Crystal; Theory; Remark; Result
P4/nmm ThOTe(001) on P42/nmc HfO2(001); r2SCAN+rVV10; -; "work of separation 0.26 J m⁻²; minimum distance across the interface d_min 3.21 angstrom; interfacial dipole 0.00 eV"
Ag3Sn (100) grown on Ga (001); r2SCAN+rVV10; -; "work of separation 1.26 J m⁻²; minimum distance across the interface d_min 2.56 angstrom; contact potential difference 0.37 eV"
bilayer Mg2Ga2S5; r2SCAN+rVV10; this method failed a lab check: work of separation; work of separation 0.258 J m⁻²
Cu3TaTe4 (110) grown on RbTmO2 (0001); r2SCAN+rVV10; -; "work of separation 0.29 J m⁻²; minimum distance across the interface d_min 3.29 angstrom; interfacial dipole 2.04 eV"
Cmcm AgCuS(001) on R-3m RbNdSe2(0001); r2SCAN+rVV10; -; "work of separation 0.39 J m⁻²; minimum distance across the interface d_min 3.26 angstrom; interfacial dipole 2.84 eV"
I4/mcm Ta2B(101) on P63/mmc V2AlC(0001); r2SCAN+rVV10; -; "work of separation 4.91 J m⁻²; minimum distance across the interface d_min 2.20 angstrom; contact potential difference -1.26 eV"
I41/amd HfSiO4(101) on P-43m Cu3TaSe4(110); r2SCAN+rVV10; -; "work of separation 0.78 J m⁻²; minimum distance across the interface d_min 1.96 angstrom; interfacial dipole -0.51 eV"
AlInP2 (112) [zincblende (110)] grown on InI (010); r2SCAN+rVV10; -; "work of separation 0.50 J m⁻²; minimum distance across the interface d_min 2.64 angstrom; interfacial dipole 0.70 eV"